DFT results

Crystal  Space group  Functional  Remark  Result
InHf4N3  P63/mmc  DFT-r2SCAN  -  number of electrons in occupied 5s states per In atom 1.1; occupied In 5s band centre relative to EF -6.03 eV; number of electrons in occupied 5p states per In atom 2.2; occupied In 5p band centre relative to EF -3.30 eV; number of electrons in occupied 5d states per Hf atom 2.6; occupied Hf 5d band centre relative to EF -3.88 eV
Sn4SiS6  Cc  r²SCAN+rVV10  elastically unstable  calculated density 3.83 g/cm³
Ni1 Rh1 Zn6  No. 69  DFT-r2SCAN  -  NN Zn–Zn separation 2.53 Å; Ni–Zn nearest-neighbor distance 2.60 Å; Rh–Zn nearest-neighbor distance 2.60 Å
In1 La1 P2 Pd5  No. 123  DFT-r2SCAN  -  magnitude of e²qQ/h at the In site 8.79 MHz; highest-frequency In NQR line 1.46 MHz; P-site Vzz 7.76 ×10²¹ V/m²; P-site field-gradient asymmetry parameter 0.00
Ag2 Se2 Sn1  No. 166  DFT-r2SCAN  -  average volume per atom 22.9 Å³/atom
Co1 F11 Rh2  No. 45  r²SCAN+U+rVV10  -  ΔHf -1.66 eV atom⁻¹
F2 O4 Pb2 S1  No. 15  r²SCAN shifted to the HSE06 gap + spin-orbit coupling  -  lowest photon energy with direct absorption coefficient α_dir ≥ 1 μm⁻¹ 4.66 eV; calculated absorption onset energy minus bandgap 0.13 eV; lowest photon energy with direct absorption coefficient α_dir ≥ 10 μm⁻¹ 5.05 eV; α at 589 nm (direct transitions only) 0.00 per μm; ideal solar cell efficiency η (thickness L = 0.5 μm, direct absorption) 0.0 %
Ag1 Cl3 F1 Rb2  No. 71  r²SCAN+rVV10  -  average volume per atom 25.9 Å³/atom
Ba1 Cu1 Sc1 Te3  No. 11  r²SCAN+rVV10  -  elastic constant C46 -1.0 GPa
CaCu2F6  C2/m  DFT-r2SCAN  -  effective mass of holes at an angle of 4° to [10−1] 18 mₑ; mh* (∥ b) 22 mₑ
Al4 In2 Y3  No. 12  DFT-r2SCAN  -  bulk resistivity times mean free path along the axis where the product is largest 25.2 ×10⁻¹⁶ Ω m²
RbAg2ICl6  P1  r²SCAN+rVV10  -  energy above the convex hull 82 meV/atom; cohesive energy of the solid 2.49 eV atom⁻¹; calculated density 3.79 g/cm³; energy of formation including the spin-orbit interaction -0.836 eV atom⁻¹